Simulation summary

At the PBE0-D3(BJ)/SMD//B3LYP-D4 level, acid-mediated hydrolysis of the silicon–bromine bond by aqueous H3O⁺ on a halogen-etched silicon surface modeled as a Si(SiH3)3–Br cluster (3 additional explicit H₂O, etchant at 1 mol L⁻¹, associative reaction path) (remark: this method missed its lab check; no saddle was found, so a constrained structure stands in for it; probably too high, as the hydronium must stay beside the bond) shows a Gibbs free energy of the first transition state (Si-O bond formation) relative to the separated reactants at 25 °C of 63.6 kJ mol⁻¹ and a G(TS2) − G(separated reactants) for Si–Br bond breaking with H transfer at 25 °C of 90.0 kJ mol⁻¹.
According to ωB97M-V/SMD//B3LYP-D4, the solution-phase oxidation by HO2⁻ of the Si–Si linkage in SiHF2–SiH3 (a cluster mimicking silicon, with water as solvent) (3 more waters included explicitly, 1 mol dm⁻³ etchant, oxidation proceeds stepwise) (remark: this method missed its lab check; no saddle was found, so a constrained structure stands in for it; in ωB97M-V/SMD it lies below a neighboring minimum, so is no barrier from that side) has a Gibbs free energy of the first transition state (Si-O bond formation) relative to the separated reactants at 25 °C of 13.4 kJ mol⁻¹.
At the LC-ωPBE-D3(BJ)/SMD//B3LYP-D4 level, the Si–C cleavage reaction of Si(OH)3-CH2SiH3 (a cluster modeling SiC or SiCO) with H3PO4 in water (3 additional explicit water molecules, 1 M etchant, dissociative pathway) (remark: this method missed its lab check; in ωB97M-V/SMD it lies below a neighboring minimum, so is no barrier from that side) shows a relative Gibbs free energy of transition state 1 (H transfer, 25 °C, separated reactants = 0) of 142.6 kJ mol⁻¹, a ΔG‡(TS2) with respect to the separated reactants for Si–C scission with H transfer at 25 °C of 139.1 kJ mol⁻¹ and a free energy of the H-transfer transition state TS3 relative to the isolated reactants at 25 °C of 128.7 kJ mol⁻¹.
At the LC-ωPBE-D3(BJ)/SMD//B3LYP-D4 level, Ge–Si bond oxidation by peracetic acid in water (Ge(SiH3)2(OH)–SiH3 cluster model of SiGe) (3 more waters included explicitly, 1 mol dm⁻³ etchant, oxidation proceeds stepwise) (remark: this method missed its lab check; the vibrations don't confirm a saddle) shows a Gibbs free energy of the first transition state (Si-O bond formation) relative to the separated reactants at 25 °C of 73.3 kJ mol⁻¹.
At the ωB97M-V/C-PCM//B3LYP-D4 level, the aqueous cleavage of the Si-O bond of Si(C3H7)(OH)2-OSiH3 (a cluster model of a low-k film or a silane's monolayer) by acid hydrolysis with H3O⁺ (3 further explicit waters, etchant at 1 mol/L, associative path) (remark: this method missed its lab check; in ωB97M-V/SMD it lies below a neighboring minimum, so is no barrier from that side; probably too high, as the hydronium must stay beside the bond) shows a relative Gibbs free energy of TS1 (Si-O bond forming and 2 H transfers, 25 °C, separated reactants set to zero) of 89.3 kJ mol⁻¹.
According to LC-ωPBE-D3(BJ)/SMD//B3LYP-D4, the aqueous cleavage of the Si-N bond of SiF3-NHSiH3 (a cluster model of silicon nitride) by F⁻ (3 further explicit waters, etchant at 1 mol/L, associative path) (remark: this method missed its lab check; in ωB97M-V/SMD it lies below a neighboring minimum, so is no barrier from that side; the vibrations don't confirm a saddle) has a Gibbs free energy of the first transition state (Si-F bond formation) relative to the separated reactants at 25 °C of 22.3 kJ mol⁻¹.
According to ωB97M-V/C-PCM//B3LYP-D4, the aqueous cleavage of the W-O bond of WO2(OH)-OWO2OH (a cluster model of WO3) by HO2⁻ (keeping its O-O bond) (3 further explicit waters, etchant at 1 mol/L, a path on which the metal first binds the new group) (remark: this method missed its lab check; the vibrations don't confirm a saddle; includes the metal's uptake of water; the metal may hold too few waters; forms with a further bridge, which can be much lower, were left out) has a Gibbs free energy of the first transition state (W-O bond formation) relative to the separated reactants at 25 °C of -100.5 kJ mol⁻¹.
According to ωB97M-V/C-PCM//B3LYP-D4, the aqueous SiF3-CH2SiH3 + F⁻ reaction (Si-C cleavage, SiC or SiCO cluster model) (3 additional explicit H₂O, etchant at 1 mol L⁻¹, associative reaction path) (remark: this method missed its lab check; no saddle was found, so a constrained structure stands in for it; in ωB97M-V/SMD it lies below a neighboring minimum, so is no barrier from that side) has a Gibbs free energy of the first transition state (Si-F bond formation) relative to the separated reactants at 25 °C of 37.9 kJ mol⁻¹.
According to LC-ωPBE-D3(BJ)/SMD//B3LYP-D4, the aqueous cleavage of the Ge-Ge bond of GeH(OH)2-GeH3 (a cluster model of germanium) by F⁻ (3 further explicit waters, etchant at 1 mol/L, associative path) (remark: this method missed its lab check; in ωB97M-V/SMD it lies below a neighboring minimum, so is no barrier from that side) has a Gibbs free energy of the first transition state (Ge-F bond formation) relative to the separated reactants at 25 °C of 46.1 kJ mol⁻¹.
At the LC-ωPBE-D3(BJ)/SMD//B3LYP-D4 level, the aqueous cleavage of the B-O bond of [B(OH)F2-OSiH3]⁻ (a cluster model of borosilicate glass) by F⁻ (3 further explicit waters, etchant at 1 mol/L, dissociative path) (remark: this method missed its lab check; no saddle was found, so a constrained structure stands in for it; in ωB97M-V/SMD it lies below a neighboring minimum, so is no barrier from that side; continuum solvation is poor at so high a charge) shows a Gibbs energy of the first transition state relative to the separated reactants (B-O breaks, 25 °C) of 134.2 kJ/mol and a Gibbs free energy change ΔG on going from the separated reactants to the second TS (B–F bond formation) at 25 °C of 132.1 kJ mol⁻¹.
According to LC-ωPBE-D3(BJ)/SMD//B3LYP-D4, the aqueous cleavage of the Si-O bond of Si(OSiH3)3-OH (a cluster model of SiO2) by acid hydrolysis with H3O⁺ (3 further explicit waters, etchant at 1 mol/L, associative path) (remark: this method missed its lab check; in ωB97M-V/SMD it lies below a neighboring minimum, so is no barrier from that side; probably too high, as the hydronium must stay beside the bond) has a Gibbs free energy of the first transition state (Si-O bond formation) relative to the separated reactants at 25 °C of 73.5 kJ mol⁻¹.
According to LC-ωPBE-D3(BJ)/SMD//B3LYP-D4, the Mo–O bond-breaking reaction of the MoO3 model cluster MoO2(OH)-OMoO2OH with AcOH in water (3 extra explicit H2O, [etchant] = 1 M, incoming ligand coordinates to the metal first) (remark: this method missed its lab check; in ωB97M-V/SMD it lies below a neighboring minimum, so is no barrier from that side; includes the metal's uptake of water; the metal may hold too few waters; forms with a further bridge, which can be much lower, were left out) has a G_rel of the Mo–O bond-forming, H-transfer transition state TS1 (25 °C, zero at separated reactants) of 7.6 kJ mol⁻¹ and a ΔG‡ of TS4 (Mo–O bond scission) measured from the separated reactants at 25 °C of 31.0 kJ mol⁻¹.